Calculated properties

Within r2SCAN meta-GGA, monoclinic CaCuO6Se2 [#15] (600 K) is found to have a lattice thermal conductivity along the a axis within a single 100 nm grain of 1.1 W/(m K), an intragrain lattice thermal conductivity along b for a grain size of 100 nm of 2.3 W/(m K) and a κL along c in a single 100 nm grain of 1.6 W/(m K).